Calculated properties

| Formula | Symmetry | System | Method | Result |
|---|---|---|---|---|
| Cs$_2$K$_2$Zn$_4$Sb$_3$P | No. 8 | uniaxial strain ε = +2.4% along [001] | HSE12 | theoretical band-gap energy 0.9 eV |
| Pd4FeNb | Cmmm | - | PBEsol+DMFT | largest lasting magnetic moment of any d shell in the paramagnetic regime 1.987 Bohr magnetons; maximum short-time (τ = 0) d-shell moment 2.437 Bohr magnetons |